First-principles data

scalar-relativistic r2SCAN run on isolated neutral V–Fe atom pair, most stable electronic state found finished: ε_HOMO(R = 0.5 Å) = -4.09 eV, ε_HOMO(R = 0.6 Å) = -3.01 eV, ε_HOMO(R = 0.7 Å) = -2.96 eV, ε_HOMO(R = 0.8 Å) = -3.09 eV, ε_HOMO(R = 0.9 Å) = -3.24 eV, ε_HOMO(R = 1 Å) = -3.31 eV
r2SCAN+rVV10 run on H-covered Ge(001)-2×1, with its top layer of Si, gain peak (mostly the Si-H stretch of SiH bonded to two Ge) in the infrared difference spectrum (after less before, reacting groups only, field normal to the surface, 20 cm-1 line width) of the step H* + H* → H2(g) (with both atoms from the first of two neighbouring top atoms that aren't dimerised (SiH-H and SiH-H); each site atom also has an outer H), cell area 2.6 nm² (remark: the product may have lower forms) finished: harmonic vibrational frequency = 2168 1/cm
r2SCAN run on non-crystalline InGaZnO₄, Ga atom (bonded to 4 O; 3.44 Å from the defect) at interstitial H (charge -1; as a hydroxyl; nearest metals Zn at 2.5 Å, Zn at 2.6 Å, In at 2.6 Å, In at 2.8 Å and Ga at 2.9 Å) (remark: such values missed their lab check; a learned potential made the glass; metals trap two of the electrons, and in HSE06 such forms are almost never as stable as charge +1; includes a lasting rearrangement of the glass) finished: quadrupole interaction constant C_Q of the ⁷¹Ga nucleus = -13.8 MHz, electric field gradient asymmetry parameter = 0.52
HSE06 on r2SCAN geometries run on amorphous In-Ga-Zn oxide (In:Ga:Zn = 2:1:3), O atom (bonded to 2 In and 2 Zn; 3.81 Å from the defect) at interstitial H (charge -1; as H on metal; nearest metals Zn at 1.6 Å, Zn at 1.9 Å, Zn at 2.1 Å, Zn at 2.3 Å and Zn at 3.0 Å) (remark: such values missed their lab check; a learned potential made the glass; usually not the lowest form at this charge; the sign means little, as η is near 1) finished: C_Q (e²qQ/h) of ¹⁷O = 1.68 MHz
LAK on r2SCAN geometries run on amorphous 2:2:1 indium-gallium-zinc oxide, O atom (bonded to 1 In, 1 Ga and 1 Zn; 3.88 Å from the defect) at interstitial H (charge +1; as a hydroxyl; nearest metals In at 2.5 Å, In at 2.7 Å, In at 2.7 Å, In at 2.7 Å and Zn at 2.7 Å) (remark: such values missed their lab check; a learned potential made the glass; includes a lasting rearrangement of the glass) finished: C_Q (e²qQ/h) of ¹⁷O = 4.28 MHz
HSE06 on r2SCAN geometries run on SiGe [F-43m], recoiling Si atom, bonded to 4 Ge, 144-atom cell at 0 K, kicked along [0.27 -0.77 1], 48° from pointing at a bonded neighbour, on a line that passes 1.0 Å from the Si atom 3.8 Å ahead, one trajectory after a recoil of 11.9 eV (remark: not checked against measurements) finished: maximum potential energy along the trajectory relative to the perfect crystal = 10.30 eV
transition-state theory on optB88-vdW//r2SCAN+rVV10 run on amorphous Si3N4 with 4.3 NH2 and 4.3 NH per nm², tricarbonyl(trimethylenemethane)ruthenium adsorbed on a full inhibitor layer of HCOOH (bound by HCOOH + NH2* → CHO2* + NH3; 4.3 per nm²), less one molecule per cell,, 1.16 nm² cell, gas at 10 Pa (remark: not checked against measurements; one patch of a glass that a learned potential made; the slab has a lower form; with estimated vibrations) finished: base-10 logarithm of the equilibrium fractional coverage of the intact adsorbate at 250 °C, without reactions = -6.9
r2SCAN molecular dynamics run on clean Pt(111) surface, one impact of a neutral 6.8 eV Xe atom, 45° off normal, 0 K slab, initial line of flight 1.84 and 1.91 Å from two outermost-layer Pt atoms (remark: not checked against measurements; one trajectory, not a mean) finished: number of ruptured substrate bonds in the final configuration = 0.00
ωB97M-V//ωB97X-D3(BJ) run on gas-phase dissociation InMe2(SH)⁻ → InMe(SH) + CH3⁻ (remark: not checked against measurements) finished: ΔE_diss(0 K) = 3.26 eV
PBE0-D3(BJ)//ωB97X-D3(BJ) run on gas-phase dissociative electron attachment e⁻ + WF5(SMe) → WF4(SMe)⁻ + F (remark: not checked against measurements; a ground state's spin is unsure) finished: thermochemical threshold at 0 K = 2.35 eV
r2SCAN-D4//ωB97X-D3(BJ) run on gas-phase dissociative electron attachment e⁻ + i-C3F7CN → (CF3)2CCN⁻ + F, parent molecule: heptafluoroisobutyronitrile (remark: not checked against measurements) finished: thermochemical threshold at 0 K = 0.47 eV
HSE06 on r2SCAN geometries run on amorphous 4:2:3 indium-gallium-zinc oxide, Zn atom (bonded to 4 O at 1.88 to 2.15 Å), sample 5, generated by quenching, no defect introduced (remark: such values missed their lab check; a learned potential made the glass) finished: ⁶⁷Zn NMR quadrupolar coupling parameter C_Q = -31.0 MHz
transition-state theory on optB88-vdW//r2SCAN+rVV10 run on clean W(110) surface, reaction HfCp2Cl2 → Hf(C5H5)2Cl* + Cl* (HfCp2Cl2 = dichlorobis(cyclopentadienyl)hafnium) at a full inhibitor layer of acetic acid (bound by AcOH → C2H3O2* + ½ H2; 7.4 per nm²), lateral cell area 1.48 nm², under 10 Pa of gas (remark: not checked against measurements; from a constrained structure, not a true saddle; with estimated vibrations) finished: log10(k/s⁻¹) from the adsorbed state at 250 °C = -47.3
r2SCAN run on corundum (aluminium oxide), Br on the O site (Br_O), net magnetization 2 μB (q = +3), 1 μB (q = +2) (remark: one charge is never the lowest (negative U); the spin is unsure; one charge would lose its carrier to a band; such barriers missed their lab check, and real ones can be far lower) finished: classical barrier for hole capture at charge state +2 (configuration-coordinate diagram) = 0.26 eV
ωB97M-V/SMD//B3LYP-D4 with 12 explicit outer waters run on [MoO₂(C₂O₄)₂]2− in water, octahedral, singlet, ligand bound by 4 carboxyl O; ligand, in any protonation state: oxalate finished: total outer-water charge (IAO) = -0.38 e
ωB97M-V//ωB97X-D3(BJ) run on product complex of the vapor-phase ligand redistribution SiH₂I₂ + Al(C₂H₅)₃ → SiHI₂CH₂CH₃ + AlH(C₂H₅)₂, spin-zero state (remark: not checked against measurements) finished: 298 K enthalpy referenced to the isolated reactants = -64.6 kJ/mol